When Fm-3m CoSi2(111) on C2/c LuNbO4(22-1) is calculated with r²SCAN+rVV10 with HSE06 band edges (remark: this method failed a lab check: a barrier's change between two metals on one substrate), the φBn is 1.13 eV and the φBp is 4.07 eV.
When Fm-3m Pb(111) on top of Pmn21 Cu3AsS4(010) is calculated with r²SCAN+rVV10 with HSE06 band edges (remark: this method failed a lab check: a barrier's change between two metals on one substrate), the φBn is 0.290 eV and the φBp is 0.680 eV.
We ran r²SCAN+rVV10 with HSE06 band edges on Fm-3m Ag(100) on F-43m ScPdSb(100) (remark: this method failed a lab check: a barrier's change between two metals on one substrate) and found that its φBn is 0.441 eV and its φBp is -0.0409 eV.
When AlSb(110) covered by TiSi2 is calculated with r²SCAN with HSE06 band edges (remark: this method failed a lab check: a barrier's change between two contacts on one III–V crystal; this method failed a lab check: a barrier's change between two nitrides or other such compounds on Si or Ge), the φBn is 0.938 eV and the φBp is 0.633 eV.